DFT results

r²SCAN gives Al3TaN4 (P63/mmc) a mean linear thermal expansion coefficient at 300 K within the full quasi-harmonic approximation (r2SCAN) of 6.5 ppm/°C, a degree of cancellation of the positive thermal expansivity contribution by negative-γ phonon modes at T = 300 K (r2SCAN meta-GGA) of 0.00 %, a lowest linear thermal expansion coefficient in any direction at 300 K (r2SCAN) of 6.1 ppm/°C and a largest principal value of the r²SCAN thermal expansion tensor at 300 K of 7.0 ppm/°C.
r²SCAN gives Mn$_{3}$Mg$_{2}$O$_{8}$ (No. 166) a heat of formation of -2.33 eV/atom.
r²SCAN predicts that sodalite-type SrB$_{3}$C$_{3}$ has an atomic volume of 8.3 Å3/atom.
r²SCAN gives Hf$_{3}$N$_{4}$ (No. 166) a crystallographic density D$_{x}$ of 10.39 g/cm³ and an atomization energy per atom of 7.31 eV/atom. Experiment gives Hf3N4 (cubic (c-Hf3N4), I-43d) a density of 13.06 g/cm³.
HSE gives Tl2TiO5 (Pbam) a net magnetization of 0.00 μ_B/atom.
r²SCAN predicts that the (001) surface of Sc8C2N3 (C2/m) has a workfunction of 4.33 eV.
LDA gives a (11$\bar{2}$0) slab of AlNiO$_{2}$ (No. 166) (spin-unpolarized) a surface energy σ of 1.87 J/m².
HSE06+D3 gives LaSrAsTe (No. 160) a net magnetization of 0.00 μ_B/atom.